LAK on r2SCAN geometries run on amorphous In-Zn-O with In:Zn = 1:3, O atom (bonded to 1 In and 3 Zn; 3.94 Å from the defect) at an O vacancy holding one H (charge +1; as H on metal; the missing O was bonded to 1 In and 3 Zn; nearest metals Zn at 1.9 Å, In at 2.1 Å, Zn at 2.3 Å, Zn at 2.8 Å and Zn at 3.2 Å) (remark: such values missed their lab check; a learned potential made the glass) finished: ¹⁷O quadrupole coupling constant (C_Q) = 2.78 MHz
r2SCAN+rVV10 run on borophosphosilicate glass with a 3:2:14 molar ratio of boron to phosphorus to silicon (model composition Si28B6P4O75), reaction B-O + HCl → B-Cl + H-O of one molecule with one B-O bond, one typical site, bond length 1.36 Å, attacked B bound to 3 O, leaving O bound to 1 B and 1 Si with a bond angle of 137°, in the transition state (remark: the glass is a bond-switching model; the attacked bond doesn't fully break) finished: attacked-B Bader charge = 2.43 e, Bader charge on the leaving O atom = -1.56 e, Bader effective charge of the Cl atom originating from the molecule = -0.69 e, Bader charge of the transferred hydrogen = 0.62 e
r2SCAN+rVV10 run on one Mg atom on free-standing monolayer h-BN with a 21.8° tilt boundary of pentagons and heptagons, with B-B bonds, where it lands from below (remark: this method missed its lab check) finished: out-of-plane position relative to the sheet center plane = -3.44 angstrom
r2SCAN-D4//ωB97X-D3(BJ) run on the gas-phase dissociative electron attachment e⁻ + HfCp2(OH) → HfCp(OH) + Cp⁻ (remark: not checked against measurements) finished: 0 K thermochemical threshold energy = 2.68 eV
LDA run on antiparallel bilayer of WS2 on MoS2 midway between AbA BaB and AbA CbC stacking, stacking written from the bottom layer up, anion sites capitalized, lattice mismatch fully accommodated by strain, field-effect doping with two symmetric gates, 300 K electronic temperature, no relaxation upon doping (remark: not checked against measurements) finished: electronic free energy relative to AbA BaB stacking with 3×10¹³ holes per cm² = 29.15 meV per unit cell, electronic free energy relative to AbA BaB stacking with 1×10¹³ holes per cm² = 28.14 meV per unit cell, electronic free energy relative to AbA BaB stacking with 0.3×10¹³ holes per cm² = 27.69 meV per unit cell, electronic free energy relative to AbA BaB stacking with no carriers = 27.48 meV per unit cell, electronic free energy relative to AbA BaB stacking with 0.3×10¹³ electrons per cm² = 27.57 meV per unit cell, electronic free energy relative to AbA BaB stacking with 1×10¹³ electrons per cm² = 27.75 meV per unit cell
RPBE//rev-vdW-DF2 run on Co(tmeda)(CH3)Cl adsorbed on Co(0001), tmeda: tetramethylethylenediamine (remark: the same calculation in rev-vdW-DF2 missed its lab check; some starts fell apart, so it may be short-lived) finished: ΔE_form, energy zero set by solid Co and CH4, NH3, HCl and H2 gases = 9.12 eV
r2SCAN+rVV10 run on Mo(110)-(2×1) with 0.5 ML of O in threefold hollow sites, surface Mo atom (bonded to 2 H, O and 10 Mo, and to B of the adsorbate; 1.1 Å below the adsorbate-free surface's top heavy atom) beside reacted B2H6 (split into B2H5 (on Mo and O) and H (on Mo)), at a coverage of 0.89/nm² (remark: other products may be lower) finished: shortest Mo–H bond length = 1.88 angstrom, d_max(Mo–H) = 1.97 angstrom, d(Mo–O) = 2.27 angstrom, minimum bond distance r_min(Mo–Mo) = 2.60 angstrom, maximum Mo–Mo bond length = 3.26 angstrom, surface–adsorbate Mo–B bond length = 2.59 angstrom
r2SCAN-D4//PBE0-D3(BJ) run on gas-phase reaction Si(NCO)4 + H2O → Si(NCO)3(OH) + HNCO (remark: not checked against measurements; the barrier from the reactants' complex may be much higher) finished: apparent enthalpy barrier of the single step at 298 K, relative to infinitely separated reactants = 94.2 kJ/mol
PW6B95-D3(BJ)//ωB97X-D3(BJ) run on gas-phase reaction SiCl3(CH2CH2CH3) + Si(OH)3(Si(OH)3) → Si(OH)3(SiCl2(CH2CH2CH3)) + SiCl(OH)3, second reactant: a molecular model of an oxygen vacancy, which is an Si-Si bond; surface modeled: silica (remark: not checked against measurements) finished: enthalpy of reaction at 298 K = -18.1 kJ/mol
ωB97M-V/SMD//B3LYP-D4 run on the third transition state in the aqueous cleavage of the Si-H bond of SiH-H on an edge of a ten-atom cage cut from silicon and capped with H, as on a (100) face (a cluster model of silicon) by OH⁻, 3 further explicit waters, etchant at 1 mol/L, associative path; at this point: H transfer finished: central Si atomic charge (IAO) = 0.74 e, IAO charge on the leaving H = -0.44 e
r2SCAN+rVV10//rev-vdW-DF2 run on elementary step cyclo[CH(SiH3)CHCHCHCH]_ads → Cp_ads + SiH3_ads at the silicon-terminated NiSi2(111) surface (remark: the same calculation in rev-vdW-DF2 missed its lab check) finished: forward barrier E_a,fwd, referenced to the adsorbed reactant = 1.44 eV, E_TS relative to the gas-phase reactant = -0.05 eV
ωB97M-V/C-PCM//B3LYP-D4 with no outer waters run on ligand-exchange equilibrium [Zr(OH)4(H2O)2] + C3H6O3 ⇌ [Zr(C3H4O3)(OH)2(H2O)3] + H2O in water, ligand, in any protonation state: L-lactate (remark: not checked against measurements, and ωB97M-V/SMD's mean absolute error on binding constants is 8.1 log units) finished: log10(K_eq) at T = 25 °C = 4.6
RPBE//rev-vdW-DF2 run on SiBr* on Si-terminated t-WSi2(112) (remark: the same calculation in rev-vdW-DF2 missed its lab check) finished: formation energy (gas-phase references: SiH4, HBr, H2) = -0.70 eV
r²SCAN run on amorphous In-Zn oxide (In:Zn = 5:1), O atom (bonded to 3 In; 2.46 Å from the defect) at an O vacancy (charge 0; the missing O was bonded to 4 In; nearest metals In at 2.0 Å, In at 2.1 Å, In at 2.3 Å, In at 2.4 Å and In at 3.5 Å) (remark: such values missed their lab check; a learned potential made the glass; it may ionize in a larger cell) finished: ¹⁷O quadrupole coupling constant (C_Q) = 5.10 MHz, asymmetry parameter η of the electric field gradient tensor = 0.63
r²SCAN run on amorphous InGaZnO4 of low density (5.53 g/cm³), O atom (of a hydroxyl; neighbours In at 2.15 Å (which has 6 O), In at 2.19 Å (6 O), In at 2.48 Å (6 O); H at 0.964 Å; 0.96 Å from the defect) at interstitial H (charge +1; as a hydroxyl; nearest metals In at 2.6 Å, Zn at 2.7 Å, In at 2.8 Å, Ga at 3.0 Å and In at 3.1 Å) (remark: not checked against measurements; a learned potential made the glass; without the cell's charged background, about 0.2 eV higher per unit of positive charge; with the core hole its sign may differ) finished: initial-state O 1s core-level binding energy shift relative to the O average in the defect-free film = 0.82 eV, initial-state O 1s core-level binding energy shift relative to the same atom in the defect-free structure = 1.59 eV
r2SCAN ΔSCF on r2SCAN+rVV10 geometries run on hydroxylated α-cristobalite SiO2(101) (single silanols, 4.9 OH/nm²), C atom (in C5H15N2Si; bonded to 3 H and Si) of the adsorbed product of the step O-H* + SiMe2(NMe2)2 → O-SiMe(NMe2)2* + CH4, at a coverage of 0.61/nm² (remark: not checked against measurements; the product may have lower forms) finished: C 1s BE shift referenced to C attached to 3 H and one Si in BDMADMS vapor = 0.23 eV, C 1s core-level shift in the initial-state approximation, referenced to C bonded to 3 H and Si in gaseous Me2Si(NMe2)2 = 0.79 eV, final-state term of the C 1s CLS vs C bonded to 3 H and Si in SiMe2(NMe2)2(g) = -0.56 eV
transition-state theory on rev-vdW-DF2//r2SCAN+rVV10 run on amorphous HfO2 with 6.7 OH per nm², reaction CH3O3S* + H* → MeSO3H at a full inhibitor layer of methanesulfonic acid (bound by MeSO3H + OH* → CH3SO3* + H2O; 4.2 per nm²), 1.19 nm² cell (remark: r2SCAN+rVV10 missed its lab check on layers' densities and losses; a higher saddle may lie on the way; one patch of a glass that a learned potential made; the loss may only thin the layer) finished: log10 of the net rate per site in s⁻¹ at 150 °C, for this reaction in the absence of competing ones = -4.2, log10 of the net rate per site in s⁻¹ at 250 °C, for this reaction in the absence of competing ones = 0.2, log10 of the net rate per site in s⁻¹ at 350 °C, for this reaction in the absence of competing ones = 3.1, log10 of the net rate per site in s⁻¹ at 450 °C, for this reaction in the absence of competing ones = 5.2
HSE run on substitutional defect (CH)_Te in an unsupported 2H-MoTe2 monolayer (remark: such sites, shapes and spins missed their lab check) finished: total magnetic moment (spin only) in charge state +1 = 0.0 μ_B, total magnetic moment (spin only) in charge state 0 = 1 μ_B, total magnetic moment (spin only) in charge state -1 = 0.0 μ_B
r2SCAN+rVV10 run on O-covered Ir(111) (0.25 ML, fcc sites, 2×2), surface Ir atom (bonded to 9 Ir, and to N of the adsorbate; 1.1 Å below the adsorbate-free surface's top heavy atom) beside intact adsorbed NMe3, at a coverage of 0.98/nm² finished: minimum bond distance r_min(Ir–Ir) = 2.72 angstrom, maximum Ir–Ir bond length = 2.82 angstrom, surface–adsorbate Ir–N bond length = 2.29 angstrom
LAK on r2SCAN geometries run on amorphous multicomponent oxide with In, Ga and Zn cations in a mole ratio of 1:1:4, O atom (bonded to 2 In and 2 Zn at 2.03 to 2.18 Å), quenched sample no. 2, free of defects (remark: such values missed their lab check; a learned potential made the glass) finished: ¹⁷O quadrupole coupling constant (C_Q) = -2.07 MHz
r2SCAN+rVV10 run on clean GaP(001)-2×4 with mixed dimers, reaction As4(g) → As4* (adsorption of a growth species), 2.36 nm² supercell (remark: not checked against measurements) finished: adsorption energy (negative if bound) = -0.86 eV
RPBE//rev-vdW-DF2 run on CH3CHCHC(a) → CH2CHCHC(a) + H(a) on the (110) face of CsCl-prototype RuSi terminated by both Ru and Si finished: forward barrier E_a,fwd, referenced to the adsorbed reactant = 1.04 eV
r2SCAN ΔSCF on HSE06 geometries run on o-Hf0.5Zr0.5O2(100)/a-Al2O3 heterostructure, mean line of the regular Zr atoms inside the orthorhombic Hf0.5Zr0.5O2 in a stack (remark: one small model of the interface; the alloy is an ordered stand-in) finished: difference of the Zr 3d binding energy from that of gaseous ZrF4 (the solid's counted from the valence band maximum of orthorhombic Hf0.5Zr0.5O2, and the gas's from the vacuum level) = -11.12 eV
r2SCAN+rVV10 run on a bilayer of WSSe (Se-W-S from the bottom) on WSe2 with its upper layer shifted 5/12 of the cell's long diagonal from AbA AcA stacking, sites lettered from the bottom, anions in capitals, strained to a common lattice, AbA BaB is at 1/3 (remark: not checked against measurements) finished: energy relative to AbA BaB stacking = 10.68 meV per unit cell, interlayer distance between facing atomic planes = 3.347 angstrom, electrostatic potential difference (vacuum above minus vacuum below) = -701.7 mV